Calculated properties

GaRh2CaGe (100) surface in I4mm, 6.2 Å thick
functional: DFT (PBEsol)
surface formation energy: 1.64 J/m²

VTiN (100) surface in P4/nmm, 4.5 Å thick
functional: rVV10
remark: doubtful: it includes the strain energy of another functional's geometry
surface formation energy: 2.91 J/m²